Calculated properties

DFT (r2SCAN) run on Ca2PN3 (Cmc21) finished: density = 3.08 g/cm³, energy above competing phases = 99 meV/atom, cohesive energy = 4.88 eV/atom
PET-OMat, harmonic (on a structure that the potential relaxed and DFT didn't) run on K2AgF6 (I4/mmm) finished: lowest optical phonon at Γ (negative if imaginary) by a learned potential = -34 cm⁻¹, highest phonon at Γ without the LO shift by a learned potential = 563 cm⁻¹, lowest phonon among the waves that double the cell (negative if imaginary) by a learned potential = -33 cm⁻¹, most imaginary phonon (negative, or 0 if there is none) by a learned potential = -34 cm⁻¹, top of the phonon spectrum by a learned potential = 576 cm⁻¹
hybrid DFT (HSE06) run on cubic tripotassium bismuthide (Fm-3m) finished: calculated least direct gap = 0.78 eV
DFT (r2SCAN) run on monoclinic nitrate of soda (Cc) finished: calculated least direct gap = 3.94 eV
DFT (r2SCAN) run on tetragonal Ag2SiP2 (I-42d) finished: volume = 18.4 Å³ per atom
DFT (r2SCAN) run on orthorhombic La2NiCu3 (Pmm2) finished: volume = 20.2 Å³ per atom
hybrid DFT (HSE06) run on hexagonal lutetium trichloride (P6_3/mmc) finished: calculated least direct gap = 5.88 eV
r²SCAN+rVV10 run on Tl2Hg3Ge2Te8 (P222) finished: calculated band gap = 0.70 eV